Calculated properties

Pd₃Ti₂ [Cmcm, orthorhombic] was studied in vdW-DF3-opt1 (remark: doubtful: it includes the strain energy of another functional's geometry), where its formation energy equals -0.63 eV/atom.